At the DFT (r2SCAN) level, vanadium aluminium carbide (V2AlC) (P63/mmc) (Mn+1AXn (MAX) phase, pulled along [0001], remaining stress components fully relaxed) shows a d(V–Al) of the most stretched bond at tensile strain ε = 0% of 2.723 Å, a d(V–Al) of the most stretched bond at tensile strain ε = 1% of 2.740 Å, a d(V–Al) of the most stretched bond at tensile strain ε = 2.5% of 2.767 Å, a d(V–Al) of the most stretched bond at tensile strain ε = 5% of 2.815 Å, a d(V–Al) of the most stretched bond at tensile strain ε = 7.5% of 2.867 Å and a d(V–Al) of the most stretched bond at tensile strain ε = 10% of 2.923 Å.